At the optB86b-vdW level, Sb4Te3Se3 [Cm] shows a theoretical density of 6.15 g/cm^3 and an E_hull (compound itself excluded from the hull) of -1 meV per atom.